Calculated properties

According to r²SCAN, wurtzite MgSe (P63mc) has a theoretical smallest direct gap of 3.360 eV. As measured, MgSe (zinc blende, F-43m) has a band gap of 4.05 eV (300 K).
At the GW (G0W0@PBE) level, geikielite (TiMgO₃) (R-3) (at a pressure of 10 GPa) shows a theoretical smallest direct gap of 5.855 eV. When TiMgO3 (R-3) at ambient pressure is measured, the band gap is 3.7 eV (298 K).
At the HSE level, 27R-SiC (R3m) shows a theoretical smallest direct gap of 4.238 eV. In experiments on SiC (cubic, F-43m), the smallest direct gap is 6.0 eV (300 K).
According to PBE0@PBE, ordered In₀.₅Ga₀.₅P₀.₅As₀.₅ (P-4m2) has a theoretical smallest direct gap of 1.830 eV.
At the GW (G0W0@PBE) level, ordered AlP₀.₅As₀.₅ (Pmn2₁) shows a theoretical smallest direct gap of 2.415 eV.
At the HSE06@PBE level, an isolated sheet of ZnGeBr₆ shows a theoretical smallest direct gap of 2.619 eV.
At the PBE+D3 level, ordered Ge₀.₅Si₀.₅O₂ (P2₁/c) (uniaxial [001] strain of +1.5%) shows a theoretical smallest direct gap of 2.914 eV.
According to DFT-LDA, an isolated sheet of ordered Mg₀.₅Hg₀.₅Br₂ has a theoretical smallest direct gap of 2.120 eV.
According to WC, Na3OI (Pm-3m) (+2.4% biaxial strain in the (001) plane) has a theoretical smallest direct gap of 1.822 eV.
According to r²SCAN, K₂SbNbO₆ (Pmm2) (remark: doubtful) has a theoretical smallest direct gap of 2.228 eV.
According to PBE0, Ca2NH (P-3m1) (-2% uniaxial strain along [0001]) has a theoretical smallest direct gap of 3.431 eV.
At the WC level, ordered CsCl₀.₅Br₀.₅ (Fm-3m) shows a theoretical smallest direct gap of 4.926 eV.